Simulation summary

HSE06 band edges on the r2SCAN+rVV10 line-up predicts that (001)-oriented polar orthorhombic Hf0.5Zr0.5O2 (space group Pca2_1) between short-circuited (110)-oriented molybdenum electrodes (thickness: 8 cation planes, alloy: ordered, electrodes: bcc Mo strained to the film, model: abrupt, single-domain, P reference: cubic fluorite, top interface: 100% Sc on the outermost cation sites and 1/2 O removed per site, P direction: top to bottom) (remark: this method missed its lab check) has an electron barrier (interface that the polarization points away from) of 2.96 eV, an electron barrier (interface that the polarization points toward) of 1.92 eV, a hole barrier (interface that the polarization points away from) of 2.78 eV and a hole barrier (interface that the polarization points toward) of 3.82 eV.
RPBE on r2SCAN+rVV10 geometries gives a wurtzite Al0.67Sc0.33N(0001) thin-film capacitor with its top and bottom Mo(110) electrodes shorted together (8 cation planes thick, ordered alloy with zigzag chains of the rarer cation, bcc Mo strained to fit the film, abrupt single-domain model, with 1/3 N removed and 1/3 O added for each outermost cation at its top interface, polarized toward the top interface) (remark: the same calculation in HSE06 missed its lab check) an electron barrier (interface that the polarization points away from) of 0.87 eV, an electron barrier (interface that the polarization points toward) of 0.74 eV, a hole barrier (interface that the polarization points away from) of 2.06 eV and a hole barrier (interface that the polarization points toward) of 2.19 eV.
HSE06 band edges on the r2SCAN+rVV10 line-up gives a polar Pca2_1 ZrO2(001) slab between the Ti faces of two TiN(111) electrodes shorted together (8 cation planes thick, rock-salt TiN strained to fit the film, abrupt single-domain model, polarization counted from cubic fluorite, with 1 O added for each outermost cation at its top interface, polarized away from the top interface) (remark: this method missed its lab check) an electron barrier (interface that the polarization points away from) of 1.72 eV, an electron barrier (interface that the polarization points toward) of 0.97 eV, a hole barrier (interface that the polarization points away from) of 3.85 eV and a hole barrier (interface that the polarization points toward) of 4.60 eV.
HSE06 band edges on the r2SCAN+rVV10 line-up predicts that (111)-oriented polar orthorhombic HfO2 (space group Pca2_1) between short-circuited (0001)-oriented rhenium electrodes (6 cation layers, hexagonal close-packed Re strained into lattice match with the film, sharp-interface monodomain model, P relative to Fm-3m fluorite) (remark: this method missed its lab check) has an electron barrier (interface that the polarization points away from) of 2.34 eV, an electron barrier (interface that the polarization points toward) of 2.54 eV, a hole barrier (interface that the polarization points away from) of 3.77 eV and a hole barrier (interface that the polarization points toward) of 3.57 eV.